When AgSbCl4 (C2/m) (+3% biaxial strain in the (100) plane, other dimensions held) is calculated with PBE0, the calculated energy gap is 3.46 eV.
When the palladium niobium selenide Pd3Nb2Se8 (Pbam) is calculated with DFT (PBEsol), the calculated energy gap is 0.59 eV.